Computed values

full-Heusler Co2VGa by r2SCAN => elastic shear modulus 108 GPa, Young's modulus E 277 GPa